Calculated properties

r²SCAN+rVV10 gives a free-standing (001) slab of tetragonal (P42/nmc) ZrO2 with 6 cation layers (4 adsorbed H2O per face per 26 Å² surface unit cell, indices based on a 3.6 × 3.6 × 5.2 Å unit cell) (remark: not checked against measurements; the bare film is only metastable; it may have no barrier to the lower form; some molecules are loosely bound and turn easily; sensitive to the arrangement of H; only metastable) a shift in bulk-based ionization potential from the bare-slab value (averaged over both surfaces) of -0.59 eV.
r²SCAN+rVV10 predicts that a free-standing (100) slab of tetragonal (P42/nmc) Hf0.5Zr0.5O2 with 8 cation layers (top and bottom each with 3 NH instead of O per 37 Å² cell, alternating atomic layers of Hf and Zr, (hkl) in the 3.6 × 3.6 × 5.2 Å setting) (remark: not checked against measurements; the bare film is only metastable; it may have no barrier to the lower form; sensitive to the arrangement of H; only metastable) has a shift in bulk-based ionization potential from the bare-slab value (averaged over both surfaces) of -1.74 eV.
one-shot HSE06 on r²SCAN+rVV10 orbitals and geometries predicts that a vacuum-separated HfO2 (010) slab containing 6 cation planes and constructed from the non-centrosymmetric orthorhombic structure (space group Pca2_1) (top and bottom surfaces each with 2 adsorbed NH3 per 26 Å² cell, polar direction c) (remark: not checked against measurements; the bare film is only metastable; sensitive to the arrangement of H) has a shift in bulk-based ionization potential from the bare-slab value (averaged over both surfaces) of -3.34 eV.
r²SCAN+rVV10 predicts that a substrate-free (10-10) slab of 4 cation planes cut from hexagonal La2O3 (space group P-3m1) (indexing cell 3.9 × 3.9 × 6.1 Å, surface cell 2×1, H2O coverage per face: 5 per 48 Å²) (remark: not checked against measurements; the bare film is only metastable; sensitive to the arrangement of H) has a shift in bulk-based ionization potential from the bare-slab value (averaged over both surfaces) of -0.04 eV.
one-shot HSE06 on r²SCAN+rVV10 orbitals and geometries gives a (001)-cut slab of alpha-PbO2-type TiO2 (Pbcn) with 6 cationic layers and vacuum on both sides (indexing cell 4.5 × 5.5 × 4.9 Å, surface cell 2×1, H2O coverage per face: 5 per 50 Å²) (remark: not checked against measurements; some molecules are loosely bound and turn easily; sensitive to the arrangement of H) a shift in bulk-based ionization potential from the bare-slab value (averaged over both surfaces) of -0.75 eV.